Computed values

TiB2/AlGaN2 (000-1) was studied in r2SCAN with HSE06 band edges (remark: this method failed its lab check), where its ΦBn equals 1.01 eV and its ΦBp equals 3.17 eV.